According to PBEsol at r²SCAN's lattice, substitutional S complexed with substitutional Sb in diamond cubic Si (0 charge state, C_3v configuration) has a S–Si separation averaged over 3 neighbours of the defect's sulfur atom (64-site supercell) of 2.323 Å.
At the HSE06 at r²SCAN's lattice level, S on C's site next to vanadium (V, which isn't a vacancy) on Si's site in 4H-SiC (P63mc) (4H polytype, charge +2, Cs but nearly C3v symmetry) shows a mean S–Si distance (defect S to 3 Si neighbours) of 2.191 Å.